DFT results

V₄CoP in P4/mcc; DFT (PBE); mean atomic volume 13 Å^3/atom
YNbO4 in P21/c, -1% biaxial strain in the (100) plane; DFT (PBEsol); cell parameter a 5.852 Å; b-axis length 4.906 Å; c-axis lattice parameter 5.706 Å; crystal density 5.314 g/cm³; mean distance to the closest neighbouring atom 2.001 Å; minimum first-shell distance around Nb 1.937 Å; vs expt.: unstrained YNbO4 (C2/c): density = 5.52 g/cm³
rutile-type MgF₂; DFT (PBE); effective mass of electrons 0.53 m_e
rutile GeO₂, [100] axis strained uniaxially by -1%; DFT (PBEsol); strain energy per atom 0.551 meV atom⁻¹; applied uniaxial stress (σ > 0 for tension) -1.856 GPa